transition-state theory on HSE06-D3(BJ)//r2SCAN+rVV10 run on Si(100)-(2×1), with one OH and one H on each dimer, and every OH on the same side of the row, MoOCl4 adsorbed, 1.18 nm² cell (remark: not checked against measurements; an electron probably moves on adsorption; its electronic state is in doubt) finished: E_a(molecular desorption, 250 °C) in the Arrhenius rate law = 1.29 eV, log10 of the rate constant for non-dissociative desorption in s⁻¹ at 150 °C = 1.6, log10 of the rate constant for non-dissociative desorption in s⁻¹ at 250 °C = 4.6, log10 of the rate constant for non-dissociative desorption in s⁻¹ at 350 °C = 6.6, log10 of the rate constant for non-dissociative desorption in s⁻¹ at 450 °C = 8.0
transition-state theory on rev-vdW-DF2//r2SCAN+rVV10 run on model of the native oxide film on cobalt, wurtzite CoO(0001) with bridging OH at a surface density of 5.7 nm⁻², bis(tert-butylimido)bis(dimethylamido)molybdenum adsorbed, 1.40 nm² surface unit cell, gas-phase pressure of 10 Pa (remark: not checked against measurements; this method nearly closes the oxide's gap) finished: log10 of the fractional coverage of physisorbed or chemisorbed intact molecules in equilibrium with the gas at 250 °C, not counting reactions = -6.4
transition-state theory on r2SCAN+rVV10 run on hydroxyl-covered (-111) face of monoclinic-phase HfO2 with 2.3 singly coordinated and 2.3 bridging OH species per nm², bis(ethylcyclopentadienyl)ruthenium adsorbed on a full inhibitor layer of (dimethylamino)trimethylsilane (bound by SiMe3(NMe2) + H* → SiC3H9* + C2H7N; 3.1 per nm²), 1.31 nm² periodic slab model (remark: not checked against measurements; crowded by its periodic images; with estimated vibrations) finished: log10 of the rate constant for non-dissociative desorption in s⁻¹ at 150 °C = 11.8
RPBE//r2SCAN+rVV10 run on disordered RuO2 adlayer on Ru(0001) with surface OH coverage of 3.8 per nm² (model of native RuOx on Ru), reaction C3H9OSi* + H2O → C3H10OSi + OH* at a full inhibitor layer of (dimethylamino)trimethylsilane (bound by SiMe3(NMe2) + H* → SiC3H9* + C2H7N; 2.5 per nm²), 1.57 nm² periodic slab model (remark: r2SCAN+rVV10 missed its lab check on layers' densities and losses; a higher saddle may lie on the way; its electronic state is in doubt; one patch of a glass that a learned potential made) finished: activation energy from the adsorbed state = 1.10 eV, E_TS relative to the separated reactants = 0.91 eV
optB88-vdW//r2SCAN+rVV10 run on clean TiN(100) surface, reaction [C7H5O2]* + MoCl5 → Cl* + [C7H5O2]MoCl4* at a full inhibitor layer of benzoic acid (bound by PhCOOH → C7H5O2* + ½ H2; 5.6 per nm²), 1.78 nm² periodic slab model (remark: not checked against measurements; from a constrained structure, not a true saddle; its electronic state is in doubt; the adsorbed precursor is ionized, so this holds only at about one per cell) finished: activation energy from the adsorbed state = 9.83 eV
rev-vdW-DF2//r2SCAN+rVV10 run on bare Co(0001), tetrakis(ethylmethylamido)hafnium adsorbed, 1.47 nm² cell (remark: this method missed its lab check on desorption) finished: adsorption energy of the intact molecule, negative when bound = -2.08 eV
transition-state theory on optB88-vdW//r2SCAN+rVV10 run on amorphous Si2N2O with surface coverages of 1.7 nm⁻² for NH2, 3.4 nm⁻² for OH and 3.4 nm⁻² for NH, reaction N-H* + Ru(PhEt)(Et-chd) → N-Ru(PhEt)(Et-chd·H)* (Ru(PhEt)(Et-chd) = (1-ethyl-1,4-cyclohexadiene)(ethylbenzene)ruthenium), 1.18 nm² surface unit cell, gas-phase pressure of 10 Pa (remark: r2SCAN+rVV10 missed its lab check on sticking probabilities; a lower path may exist; its edge-sharing tetrahedra may be unusually reactive; one patch of a glass that a learned potential made; the slab has a lower form; with estimated vibrations) finished: log10 k_fwd (k_fwd in s⁻¹, adsorbed reactant) at 250 °C = -4.2
transition-state theory on r2SCAN+rVV10 run on bare cubic TaN(100), distorted, reaction Hf(NMe2)4 → C8H23HfN4* + H* (by C-H scission, on the surface's metal atoms; Hf(NMe2)4 = tetrakis(dimethylamido)hafnium) at a full inhibitor layer of (dimethylamino)trimethylsilane (bound by SiMe3(NMe2) → SiC5H14N* + ½ H2; 1.9 per nm²), less one molecule per cell,, 1.54 nm² cell, gas at 10 Pa (remark: not checked against measurements; the ideal slab's distortion is peculiar to this cell; with estimated vibrations) finished: activation energy of the reaction from the adsorbed state, from the local Arrhenius slope at 250 °C = 1.21 eV, log10 of the attempt frequency for reaction from the adsorbed state in s⁻¹ at 250 °C = 13.1, log10 k_fwd (k_fwd in s⁻¹, adsorbed reactant) at 250 °C = 1.4, log10 γ (γ = reaction probability per collision) at 250 °C = -7.9
transition-state theory on r2SCAN+rVV10 run on clean tungsten (110) surface, reaction SiH2(NEt2)2 → SiH(NEt2)2* + H* (SiH2(NEt2)2 = bis(diethylamino)silane) at a full inhibitor layer of butanethiol (bound by BuSH → C4H9S* + ½ H2; 6.1 per nm²), 1.48 nm² surface unit cell, gas-phase pressure of 10 Pa (remark: not checked against measurements; from a constrained structure, not a true saddle; the inhibitors move aside, over an unknown barrier; with estimated vibrations) finished: log10 of the attempt frequency for reaction from the adsorbed state in s⁻¹ at 250 °C = 11.5, log10 k_fwd (k_fwd in s⁻¹, adsorbed reactant) at 250 °C = -69.8
rev-vdW-DF2//r2SCAN+rVV10 run on amorphous Al2O3 surface with an OH density of 7.2 nm⁻², bis(acetylacetonato)dioxomolybdenum adsorbed on a full inhibitor layer of (dimethylamino)trimethylsilane (bound by SiMe3(NMe2) + H* → SiC3H9* + C2H7N; 2.7 per nm²), less one molecule per cell,, 1.11 nm² periodic slab model (remark: not checked against measurements; crowded by its periodic images; one patch of a glass that a learned potential made; the slab has a lower form) finished: adsorption energy of the intact molecule, negative when bound = -1.32 eV
r2SCAN+rVV10 run on NH2/NH-terminated amorphous Si3N4 (4.3 NH2/nm², 4.3 NH/nm²), reaction [C2H4S2]H* + Ru(EtCp)2 → [C2H4S2]Ru(EtCp)* + EtCpH (Ru(EtCp)2 = bis(ethylcyclopentadienyl)ruthenium) at a full inhibitor layer of 1,2-ethanedithiol (bound by ethanedithiol + NH2* → C2H5S2* + NH3; 3.4 per nm²), less one molecule per cell,, 1.16 nm² periodic slab model (remark: not checked against measurements; a lower path may exist; its edge-sharing tetrahedra may be unusually reactive; one patch of a glass that a learned potential made; the reference layer relaxed to a lower form; the slab has a lower form) finished: E_TS relative to the separated reactants = 0.86 eV, activation energy from the adsorbed state = 1.69 eV
transition-state theory on rev-vdW-DF2//r2SCAN+rVV10 run on clean Ge(100)-p(2×2) with buckled dimers, reaction Si2H6 → SiH3* + SiH3*, 1.28 nm² surface unit cell, gas-phase pressure of 10 Pa (remark: this method missed its lab check on sticking probabilities; a higher saddle may lie on the way; a lower path may exist; an unconfirmed saddle; the product may have a lower form; with estimated vibrations) finished: log₁₀ of the net reaction rate per surface site (s⁻¹) at 150 °C, side reactions ignored = -4.5, log₁₀ of the net reaction rate per surface site (s⁻¹) at 250 °C, side reactions ignored = -3.7, log₁₀ of the net reaction rate per surface site (s⁻¹) at 350 °C, side reactions ignored = -3.0, log₁₀ of the net reaction rate per surface site (s⁻¹) at 450 °C, side reactions ignored = -2.7
r2SCAN+rVV10 run on clean copper (111) surface, reaction HfCp(NMe2)3 → Hf(C5H5)(NMe2)2* + NMe2* (HfCp(NMe2)3 = (cyclopentadienyl)tris(dimethylamido)hafnium) at a full inhibitor layer of butanoic acid (bound by nPrCOOH → C4H7O2* + ½ H2; 6.1 per nm²), less one molecule per cell,, 1.48 nm² periodic slab model (remark: a surface atom is drawn up, over an unknown barrier; an unconfirmed saddle) finished: Hf–N distance between the reacting atoms in the transition state = 3.58 Å, N–Cu distance between the reacting atoms in the transition state = 1.83 Å
r2SCAN+rVV10 run on clean NiAl(110) surface, reaction Hf(NMe2)4 → Hf(NMe2)3* + NMe2* (Hf(NMe2)4 = tetrakis(dimethylamido)hafnium) at a full inhibitor layer of butanethiol (bound by BuSH → C4H9S* + ½ H2; 6.5 per nm²), 0.92 nm² periodic slab model (remark: not checked against measurements; a surface atom is drawn up, over an unknown barrier; an inhibitor lifts off the surface, over an unknown barrier; an unconfirmed saddle; crowded by its periodic images; includes a rearrangement of the surface) finished: activation energy from the adsorbed state = 2.31 eV
transition-state theory on r2SCAN+rVV10 run on clean ruthenium (0001) surface, reaction Ru(tmm)(CO)3 → Ru(tmm)(CO)3* (between the inhibitors; Ru(tmm)(CO)3 = tricarbonyl(trimethylenemethane)ruthenium) at a full inhibitor layer of (dimethylamino)dimethyl(octyl)silane (bound by SiMe2(nOct)(NMe2) → SiC12H28N* + ½ H2; 1.9 per nm²), 1.57 nm² surface unit cell, gas-phase pressure of 10 Pa (remark: not checked against measurements; from a constrained structure, not a true saddle; the top may be a constrained point on the way into the layer; with estimated vibrations) finished: log₁₀ of the net reaction rate per surface site (s⁻¹) at 150 °C, side reactions ignored = 2.1, log₁₀ of the net reaction rate per surface site (s⁻¹) at 250 °C, side reactions ignored = 1.4, log₁₀ of the net reaction rate per surface site (s⁻¹) at 350 °C, side reactions ignored = 1.0
rev-vdW-DF2//r2SCAN+rVV10 run on non-crystalline SiO2 (OH coverage 4.1 nm⁻²) carrying the adduct of O-H* + Ru(cymene)(chd) → O-Ru(cymene)(chd·H)*, reaction Ru(cymene)(chd·H)* + H2 → RuH(cymene)(chd·H)* + H* (with that H on an atom that held the fragment), 1.45 nm² periodic slab model (remark: not checked against measurements; a product has no bond to the surface, and might desorb; one patch of a glass that a learned potential made; other bonds change too; the precursor's own reaction is doubtful; the slab has a lower form) finished: energy change of reaction from isolated reactants to adsorbed products = -0.60 eV
transition-state theory on optB88-vdW//r2SCAN+rVV10 run on amorphous MoO3 with 4.1 OH per nm² (a model of molybdenum's native oxide), carrying the product of MoOCl4 → MoOCl3* + Cl*, reaction MoOCl3* + H2 → MoHCl3(OH)*, 1.46 nm² surface unit cell, gas-phase pressure of 10 Pa (remark: not checked against measurements; one patch of a glass that a learned potential made; the precursor's own reaction is doubtful; the product can fall back, so it assumes a further step that takes 1 s; with estimated vibrations) finished: log₁₀ of the net reaction rate per surface site (s⁻¹) at 150 °C, side reactions ignored = -26.3, log₁₀ of the net reaction rate per surface site (s⁻¹) at 250 °C, side reactions ignored = -23.5, log₁₀ of the net reaction rate per surface site (s⁻¹) at 350 °C, side reactions ignored = -21.6, log₁₀ of the net reaction rate per surface site (s⁻¹) at 450 °C, side reactions ignored = -20.3
transition-state theory on HSE06-D3(BJ)//r2SCAN+rVV10 run on amorphous Ta2O5 with 4.7 OH/nm² after Ru(chd)(CO)3 → Ru(chd)(CO)2* + CO, reaction Ru(chd)(CO)2* + H2 → Ru(chd)(CO)(H2)* + CO, 1.27 nm² surface unit cell, gas-phase pressure of 10 Pa (remark: not checked against measurements; one patch of a glass that a learned potential made; the ligand could probably leave far faster unaided; the precursor's own reaction is doubtful; the slab has a lower form; with estimated vibrations) finished: log₁₀ of the net reaction rate per surface site (s⁻¹) at 150 °C, side reactions ignored = -15.5, log₁₀ of the net reaction rate per surface site (s⁻¹) at 250 °C, side reactions ignored = -11.8, log₁₀ of the net reaction rate per surface site (s⁻¹) at 350 °C, side reactions ignored = -9.3, log₁₀ of the net reaction rate per surface site (s⁻¹) at 450 °C, side reactions ignored = -7.5
r2SCAN+rVV10 run on Cu2O(100) with 5.6 bridging OH per nm² (a model of copper's native oxide), reaction Ru(cymene)(chd) → C16H21Ru* + H* (by C-H scission, and then H2O leaves to the gas, taking the surface's OH with it; Ru(cymene)(chd) = (1,3-cyclohexadiene)(p-cymene)ruthenium), 1.43 nm² cell (remark: not checked against measurements; the gaseous product is hardly bound there) finished: energy change of reaction from isolated reactants to adsorbed products = 0.08 eV
r2SCAN+rVV10 run on amorphous WO3 with 4.1 OH per nm² (a model of tungsten's native oxide), reaction O-[C5H13O2Si]* + HfCl4 → O-HfCl3* + [C5H13O2Si]Cl at a full inhibitor layer of trimethoxy(propyl)silane (bound by Si(nPr)(OMe)3 + H* → SiC5H13O2* + CH4O; 2.0 per nm²), less one molecule per cell,, 1.46 nm² cell (remark: an unconfirmed saddle; one patch of a glass that a learned potential made) finished: Bader net atomic charge of the reacting O at the saddle point = -1.11 e, Bader net atomic charge of the reacting Si at the saddle point = 3.12 e, Bader net atomic charge of the reacting Hf at the saddle point = 2.55 e, Bader net atomic charge of the reacting Cl at the saddle point = -0.68 e
r2SCAN+rVV10 run on bare Pt(111), MoCl5 adsorbed on a full inhibitor layer of pyridine (bound by pyridine → C5H4N* + ½ H2; 4.2 per nm²), less one molecule per cell,, 1.67 nm² cell (remark: not checked against measurements; the inhibitors move aside, over an unknown barrier) finished: adsorption energy of the intact molecule, negative when bound = -2.41 eV
transition-state theory on r2SCAN+rVV10 run on hydroxylated hexagonal La2O3(0001), with 10.0 OH per nm², reaction Ru(tmm)(CO)3 → RuC7H6O3* (in which the surface's O-H bond parts; Ru(tmm)(CO)3 = tricarbonyl(trimethylenemethane)ruthenium) at a full inhibitor layer of aniline (bound by aniline + OH* → C6H6N* + H2O; 3.3 per nm²), 1.20 nm² cell, gas at 10 Pa (remark: not checked against measurements; includes a rearrangement of the surface; other bonds change too; the inhibitors move aside, over an unknown barrier; the slab has a lower form; the surface has many forms, and lower ones may exist; with estimated vibrations) finished: lg(k_rev/s⁻¹), T = 250 °C = -2.6
transition-state theory on rev-vdW-DF2//r2SCAN+rVV10 run on pristine W-terminated WC(0001) surface, reaction Hf(NEtMe)4 → C12H31HfN4* + H* (by C-H scission; Hf(NEtMe)4 = tetrakis(ethylmethylamido)hafnium), 0.88 nm² surface unit cell, gas-phase pressure of 10 Pa (remark: this method missed its lab check on sticking probabilities; a lower, reacted state exists; crowded by its periodic images) finished: log₁₀ of the net reaction rate per surface site (s⁻¹) at 150 °C, side reactions ignored = 4.1, log₁₀ of the net reaction rate per surface site (s⁻¹) at 250 °C, side reactions ignored = 4.1, log₁₀ of the net reaction rate per surface site (s⁻¹) at 350 °C, side reactions ignored = 4.0, log₁₀ of the net reaction rate per surface site (s⁻¹) at 450 °C, side reactions ignored = 4.0
rev-vdW-DF2//r2SCAN+rVV10 run on Si0.5Ge0.5(100) with OH on the Si end and H on the Ge end of each dimer, placed on alternate sides of the row, tetrakis(dimethylamido)hafnium adsorbed on a full inhibitor layer of (dimethylamino)trimethylsilane (bound by SiMe3(NMe2) + H* → SiC3H9* + C2H7N; 3.3 per nm²), less one molecule per cell,, 1.22 nm² periodic slab model (remark: not checked against measurements; one random arrangement of the alloy) finished: adsorption energy of the intact molecule, negative when bound = -0.64 eV